formula	method	remark	result
amorphous Ga20Te80	r2SCAN+rVV10	a learned potential made the glass	dens. 5.526 g cm⁻³; Young modulus 22.3 GPa; mean coordination 2.76; mean nearest-neighbour bond distance 2.735 Å; formation energy per atom (E_form) -0.0898 eV/atom
amorphous Ga28Sb27Te39Se6	r2SCAN+rVV10	a learned potential made the glass	dens. 5.600 g cm⁻³; Young modulus 32.7 GPa; mean coordination 3.15; mean nearest-neighbour bond distance 2.716 Å; formation energy per atom (E_form) -0.181 eV/atom
SiO2-La2O3-Al2O3 glass (molar ratio 71.8:20.5:7.7)	r2SCAN+rVV10	a learned potential made the glass	dens. 3.952 g cm⁻³; Young modulus 77.6 GPa; cation coordination number (mean) 5.07; mean nearest-neighbour bond distance 2.054 Å; formation energy per atom (E_form) -3.29 eV/atom
Al2O3-SrO-TiO2-HfO2 glass (molar ratio 26.6:43:20.3:10.1)	r2SCAN+rVV10	a learned potential made the glass	dens. 4.205 g cm⁻³; Young modulus 81.6 GPa; cation coordination number (mean) 5.35; mean nearest-neighbour bond distance 2.174 Å; formation energy per atom (E_form) -3.34 eV/atom
Ge44Te35As21 glass	r2SCAN+rVV10	a learned potential made the glass	dens. 5.319 g cm⁻³; Young modulus 29.9 GPa; mean coordination 3.12; mean nearest-neighbour bond distance 2.609 Å; formation energy per atom (E_form) 0.0927 eV/atom
ZrO2-La2O3-TiO2 glass (molar ratio 67.5:20.5:12)	r2SCAN+rVV10	a learned potential made the glass	dens. 5.643 g cm⁻³; Young modulus 112 GPa; cation coordination number (mean) 6.63; mean nearest-neighbour bond distance 2.259 Å; formation energy per atom (E_form) -3.69 eV/atom
In2O3-WO3-SnO2 glass (molar ratio 60:32:8)	r2SCAN+rVV10	a learned potential made the glass	dens. 6.999 g cm⁻³; Young modulus 98.4 GPa; cation coordination number (mean) 5.64; mean nearest-neighbour bond distance 2.098 Å; formation energy per atom (E_form) -1.92 eV/atom
ZrO2-SiO2-SrO glass (molar ratio 84:11:5)	r2SCAN+rVV10	a learned potential made the glass	dens. 5.053 g cm⁻³; Young modulus 120 GPa; cation coordination number (mean) 6.23; mean nearest-neighbour bond distance 2.128 Å; formation energy per atom (E_form) -3.56 eV/atom
La2O3-TiO2 glass (molar ratio 33.3:66.7)	r2SCAN+rVV10	a learned potential made the glass	dens. 5.228 g cm⁻³; Young modulus 93.5 GPa; cation coordination number (mean) 6.31; mean nearest-neighbour bond distance 2.258 Å; formation energy per atom (E_form) -3.60 eV/atom
amorphous In66Ge24Sn10 oxide	r2SCAN+rVV10	a learned potential made the glass	dens. 6.286 g cm⁻³; Young modulus 103 GPa; cation coordination number (mean) 5.46; mean nearest-neighbour bond distance 2.077 Å; formation energy per atom (E_form) -1.78 eV/atom
Se42As27Ge18Si13 glass	a learned potential	-	dens. 4.061 g cm⁻³; number density n 34.88 atoms/nm³; mean coordination number ⟨r⟩ 2.886
Se55Te28Ga17 glass	r2SCAN+rVV10	a learned potential made the glass	dens. 4.937 g cm⁻³; Young modulus 19.5 GPa; mean coordination 2.53; mean nearest-neighbour bond distance 2.512 Å; formation energy per atom (E_form) -0.196 eV/atom
amorphous Co60P22B18	r²SCAN	a learned potential made the glass	dens. 7.330 g cm⁻³; mean coordination 10.8; mean nearest-neighbour bond distance 2.361 Å; formation energy per atom (E_form) -0.162 eV/atom
ZrO2-Al2O3-SiO2 glass (molar ratio 71.6:13.6:14.8)	r2SCAN+rVV10	a learned potential made the glass	dens. 4.630 g cm⁻³; Young modulus 123 GPa; cation coordination number (mean) 5.76; mean nearest-neighbour bond distance 2.028 Å; formation energy per atom (E_form) -3.46 eV/atom
In2O3-SnO2-Ga2O3 glass (33.3 mol% SnO2 and 9.2 mol% Ga2O3, balance In2O3)	r2SCAN+rVV10	a learned potential made the glass	dens. 6.724 g cm⁻³; Young modulus 114 GPa; cation coordination number (mean) 5.62; mean nearest-neighbour bond distance 2.114 Å; formation energy per atom (E_form) -1.80 eV/atom
Te51Ge27Se22 glass	r2SCAN+rVV10	a learned potential made the glass	dens. 5.067 g cm⁻³; Young modulus 19.5 GPa; mean coordination 2.60; mean nearest-neighbour bond distance 2.587 Å; formation energy per atom (E_form) -0.0166 eV/atom